DFT results

At the PBEsol level, the band of the skeletal bend at C bonded to three C and Hf (mixed with the C-C stretch of CH3 bonded to C; skeletal bend at CH bonded to two C and Hf; the higher in wavenumber of 2 such; 4 modes per cell) at the reacting site after the step N-H* + Hf(MeCp)2Me(OMe) → N-Hf(MeCp)2(OMe)* + CH4 on β-Si3N4(0001) with surface densities of 6.0 nm⁻² for NH2 and 6.0 nm⁻² for NH (A_cell = 1.5 nm²) (remark: not checked against measurements; the product may have lower forms; less sure, as it couples to atoms that were held; rough, from few k-points) shows a per-cell infrared absorption intensity summed over x and y in the surface plane of 51 km/mol. According to r²SCAN+rVV10, the band of the skeletal bend at N bonded to two C and Hf (mixed with the torsion of CH3 bonded to N; torsion of CH3 bonded to C; one mode per cell) at the reacting site before the step O-H* + O-Hf(NEtMe)3* → (O)2Hf(NEtMe)2* + HNEtMe (earlier: Hf(NEtMe)4 binds at O-H and loses NEtMe as HNEtMe) on SiO2 (amorphous, surface OH: 4.1 nm⁻²) (A_cell = 1.5 nm²) (remark: not checked against measurements; one small patch, and a learned potential made the glass; less sure, as it couples to atoms that were held) has an IR intensity per cell with the field normal to the surface of 15 km/mol. At the rev-vdW-DF2 level, the band of the C-H stretch of CH3 bonded to N (the 3rd highest in wavenumber of 3 such; one mode per cell) at the reacting site after the step N-H* + Hf(NMe2)4 → N-Hf(NMe2)3* + HNMe2 on (10-10) surface of AlN with one NH2 group bonded to each outermost aluminum and one hydrogen atom to each outermost nitrogen (A_cell = 0.9 nm²) (remark: not checked against measurements; the product may have lower forms) shows an IR intensity per cell with the field normal to the surface of 0.1 km/mol. According to rev-vdW-DF2, the band of the bend of GeH bonded to Cl and two Si (the lower in wavenumber of 2 such; one mode per cell) at the reacting site before the step Cl* + H* → HCl(g) (with one atom from each of two neighbouring top atoms that aren't dimerised (GeH-Cl and GeH-H); each site atom also has an outer H) on (001) face of silicon (2×1 structure, rest of the surface covered with H) (A_cell = 2.4 nm²) (remark: not checked against measurements) has an IR intensity per cell with the field normal to the surface of 0.0 km/mol.